Pr3Mg7In4 (space group C2/m)
functional: r²SCAN+rVV10
bulk modulus K: 50 GPa

CuMgAs (space group Pnma, no. 62), (410)-oriented surface
functional: r2SCAN meta-GGA
IP: 4.5 eV

AuGeTe (space group P3m1, no. 156)
functional: r²SCAN+rVV10
mean atomic volume: 22 Å^3/atom

AlGeO2 (space group R-3m, no. 166)
functional: linear response in r²SCAN
electron-phonon coupling constant: 0.67

NbTlCl6 (space group C2/c, no. 15)
functional: r²SCAN+rVV10
net magnetization: 0.0 μB/atom

ZnPtO3 (space group R3c)
functional: r²SCAN+rVV10
density ρ: 9.77 g/cm^3
cohesive energy per atom: 4.31 eV/atom

Sc2SbTe (space group P6_3/mmc, no. 194), (10-12)-oriented surface
functional: r2SCAN meta-GGA
γ_surf: 0.8 J m-2

AgTmSe2 (space group P2_12_12_1, no. 19)
functional: a photodiode's simulation (drift-diffusion, with HSE06's gap and AMSET on r²SCAN's bands)
photodiode cut-off frequency: 1.18 GHz
bandwidth × quantum efficiency: 1.18 GHz
photodiode saturation current density: 87.1 A/cm²
QE at 193 nm: 100 %

HgBaO2 (space group R-3m, no. 166), (11-20)-oriented surface
functional: r²SCAN+rVV10
γ_surf: 0.5 J m-2

AlSc3N (space group Pm-3m, no. 221), (210)-oriented surface
functional: r2SCAN meta-GGA
γ_surf: 1.9 J m-2

Fe4Mn2BaO11 (space group P6_3/mmc, no. 194)
functional: r²SCAN+U
density ρ: 5.60 g/cm^3
decomposition energy ΔEd (compound minus competing phases): 51 meV/atom

CuAl2-type Cr2B, (103)-oriented surface, spin polarisation off
functional: r2SCAN meta-GGA
γ_surf: 3.9 J m-2

ordered Mg0.25Cd0.75Te (space group P-43m, no. 215), (100)-oriented surface
functional: r²SCAN+rVV10
γ_surf: 0.5 J m-2

Sc2PbTe4 (space group C2/m, no. 12)
functional: r²SCAN+rVV10
max. principal κL (300 K, BTE, r2SCAN): 1.67 W/mK

švenekite (CaH4As2O8)
functional: the Bethe-Salpeter equation for an X-ray absorption spectrum (on r²SCAN's bands)
BSE absorption cross-section at the first O K-edge peak: 2.68 Mb

trirutile Ta2MgO6
functional: G₀W₀@r²SCAN, with spin-orbit coupling where it matters, at 300 K
G0W0 electron density-of-states effective mass: 4.34 m_0

edgarbaileyite (Hg6Si2O7)
functional: r2SCAN meta-GGA
calculated VBM–CBM gap: 1.8 eV

ordered Mg0.75Cd0.25S (space group P-43m, no. 215)
functional: HSE06 hybrid DFT
calculated lowest direct bandgap: 3.77 eV
density ρ: 2.79 g/cm^3
decomposition energy ΔEd (compound minus competing phases): 17 meV/atom

BaCuVO7P (space group Pnma, no. 62)
functional: r²SCAN+U
G-modulus: 38 GPa
modulus of elasticity in tension: 99 GPa

Zr2AsS (space group R3m, no. 160)
functional: r2SCAN meta-GGA
mean atomic volume: 19 Å^3/atom

Th3P4-type Nd3Te4
functional: DFT (PBEsol)
fully quasi-harmonic average linear thermal expansivity at 300 K using the PBEsol functional: 19.1 ppm/°C
fraction of the positive expansion contribution compensated by NTE modes (mode Grüneisen parameter γi < 0) at 300 K, calculated with PBEsol: 0.00 %

Sc5GeSe5 (space group C2/m, no. 12)
functional: r2SCAN meta-GGA
ħω_p (r²SCAN): 2.82 eV
r2SCAN resistivity of a square wire of width 8 nm at 300 K: 46.6 uOhm cm
phonon contribution to the resistivity at 77 K (Ziman formula, r2SCAN meta-GGA): 3.26 uOhm cm
Drude mean free time of electrons at 300 K from the r2SCAN functional: 21.7 fs
temperature coefficient of resistivity (TCR) due to electron-phonon scattering at 300 K, calculated with r2SCAN: 0.382 % per K
r2SCAN electrical resistivity anisotropy ratio (max/min): 1.27

Ta2ZrC2 (space group Immm, no. 71), (103)-oriented surface
functional: r2SCAN meta-GGA
γ_surf: 2.2 J m-2

Sb2TeS2 (space group R3m)
functional: AMSET without the carriers' screening of phonons (r²SCAN's bands fitted to HSE06's, with spin-orbit coupling)
Fröhlich scattering fraction for electrons in the impurity-free crystal at 300 K: 85 %
best-to-worst-axis S²σ ratio at 300 K from AMSET, at the electron concentration that maximizes the best-axis S²σ: 2.6
AMSET power factor at 300 K and optimal electron doping along the most favourable axis: 5.0 μW/(cm K²)
n-type electrical conductivity from AMSET at a carrier density of 10¹⁹ cm⁻³ and T = 300 K: 175 S/cm
μn from AMSET at 300 K and 10¹⁹ electrons/cm³: 109 cm²/Vs

AlLa3O6 (space group Cmc2_1, no. 36), temperature: 300
functional: HSE06 hybrid DFT
HSE06 κph(300 K) along the crystallographic c axis from the Peierls–Boltzmann equation: 3.72 W/mK

AlCaBaF7 (space group P2/c, no. 13)
functional: r2SCAN meta-GGA
bulk modulus K: 69 GPa

pyrochlore In2Ge2O7, temperature: 300
functional: Boltzmann equation in PET-MAD, on a structure that the potential relaxed and DFT didn't
average κL at 300 K (MLIP, BTE): 3.15 W/mK
κph at 300 K along the most thermally conductive direction, from the BTE using a machine learning potential (MLP): 3.15 W/mK
MLIP-BTE phonon thermal conductivity at 300 K, minimised over all directions: 3.15 W/mK
ratio of κL along the most conductive direction to that along the least conductive at 300 K (Boltzmann transport, ML interatomic potential): 1.00
isotopically pure mean κL at 300 K (MLIP, BTE): 3.16 W/mK
mean ratio of phonon linewidth to phonon frequency at 300 K from the Boltzmann equation with MLIP force constants: 4.54 %

GaAgSeS (space group Cc, no. 9)
functional: r2SCAN meta-GGA
G-modulus: 19 GPa
modulus of elasticity in tension: 51 GPa

SnIn2ZnP4 (space group I-42m, no. 121), temperature: 300
functional: Boltzmann equation in PET-MAD, on a structure that the potential relaxed and DFT didn't
average κL at 300 K (MLIP, BTE): 37.52 W/mK
κph at 300 K along the most thermally conductive direction, from the BTE using a machine learning potential (MLP): 37.53 W/mK
MLIP-BTE phonon thermal conductivity at 300 K, minimised over all directions: 37.49 W/mK
ratio of κL along the most conductive direction to that along the least conductive at 300 K (Boltzmann transport, ML interatomic potential): 1.00
isotopically pure mean κL at 300 K (MLIP, BTE): 39.93 W/mK
mean ratio of phonon linewidth to phonon frequency at 300 K from the Boltzmann equation with MLIP force constants: 0.36 %

Zn2Li3SbO6 (space group C2/m, no. 12)
functional: HSE06 hybrid DFT
calculated VBM–CBM gap: 4.6 eV

SrMg2Pd (space group Cmcm), (130) surface
functional: r²SCAN+rVV10
work function Φ: 3.3 eV

Na2CoGeO4 (space group Pmn21), start: HSE06
functional: G₀W₀@HSE06
HSE06+G0W0 band gap: 4.13 eV
minimum spin-conserving direct band gap (HSE06+G0W0): 4.13 eV
exchange splitting of the conduction band minimum from G0W0 on top of HSE06: 0.00 eV
valence band edge spin splitting (HSE06+G0W0): 0.00 eV